Simulation summary

We ran PBEsol+D3 on a (11-20)-oriented Na₅HCl₄ surface (R-3m) (film 3.9 angstroms in thickness) and found that its theoretical minimum direct band gap is 3.655 eV.
We ran r²SCAN+D4 on a (010)-oriented HgBa₂O₂Br₂ surface (C2/m) (film 6.4 angstroms in thickness) and found that its theoretical minimum direct band gap is 3.600 eV.